(0001) surface of AlN with three fluorine atoms for every four outermost aluminum atoms, surface Al atom (bonded to F and 3 N; 1.7 Å below the adsorbate-free surface's top heavy atom) beside intact adsorbed acetic acid, θ = 1.00 nm⁻² by r2SCAN on r2SCAN+rVV10 geometries (remark: the slab has an unscreened polarization field; a bond of the surface opens) → Bader effective charge of aluminum in the ground state 2.43 e, Bader charge on Al in the core-hole state, including the charge of the hole 2.78 e